Calculated properties

Compound, Space group, System, Method, Remark, ²⁷Al Fermi contact coupling A_iso [MHz], ²⁷Al anisotropic hyperfine constant b (A∥ = a + 2b) [MHz]
wurtzite aluminum nitride, P63mc, "zirconium on the aluminum site, charge -1, spin 1, about C3v symmetry, nucleus: Al with 4 N at 1.89 to 1.92 Å, 4.58 Å from the atom with the most spin", HSE06 hybrid DFT, the isotropic part lacks core polarization, -2.64, -0.19